Simulation summary

SnSi$_5$C$_6$ in P3m1, trigonal by GGA-PBEsol -> harmonic average of the effective mass of holes over crystal directions 0.612 mₑ
Ti2GaC MAX phase in P63/mmc by GGA-PBE -> electronic density of states near the Fermi level (within about 0.2 eV) 0.344 states/eV per atom
Zn$_2$SSe in P3m1, trigonal, (0001) plane strained biaxially by +0.8% by GGA-PBEsol -> harmonic average of the effective mass of holes over crystal directions 0.331 mₑ, strain energy 1.005 meV per atom, mean biaxial stress (tension positive) 1.106 GPa
Be$_5$Zr in P6/mmm, hexagonal by RPBE -> theoretical energy band gap 0.00 eV